DFT results

With hybrid DFT (HSE06), we obtain for the (110) surface of Fe4IrAl5 in P4/mmm (6.1 Å film) a mean density of states in a window of roughly ±0.2 eV centred on EF of 0.259 states/eV per atom, a spin polarization near EF of 6.50 % and a highest spin moment of any atom of 2.906 μB.

With DFT (r2SCAN), we obtain for a W-for-Ti substitution (6-fold site) in Ti₂Ni in Fd-3m (1 out of 16) a mean density of states in a window of roughly ±0.4 eV centred on EF of 1.278 states/eV per atom.

Calculations on a thin (110)-oriented layer of Ag₃Cu (parent-cubic {100} orientation, thickness of about 8 Å, with replacement of the outermost silver by zinc) with hybrid DFT (HSE06) yield a theoretical energy gap of 0.00 eV.

With r²SCAN+D3(BJ), we obtain for Na2TeI6 in R-3 a mean atomic volume of 38.5 Å^3/atom.

Calculations on a neutral Ni-on-Ta antisite in TaNi₅ in F-43m (simulation box of 24 atoms) with DFT (r2SCAN) yield a mean density of states in a window of roughly ±0.4 eV centred on EF of 0.998 states/eV per atom and a spin polarization near EF of -37.05 %.

Calculations on the (100) facet of Hf₆FeNi in I4/mmm (t_film = 8.9 Å) with DFT-PBEsol yield a surface energy γ of 1.83 J m-2.

Calculations on IrCu₈ in I4/mmm with hybrid DFT (HSE06) (remark: doubtful: it includes the strain energy of another functional's geometry) yield an enthalpy of formation of 0.06 eV per atom.

With DFT (LDA), we obtain for a vanadium-for-W substitution in alpha-WC (1 out of 18) (remark: doubtful: it includes the strain energy of another functional's geometry) a substitutional energy of 0.23 eV.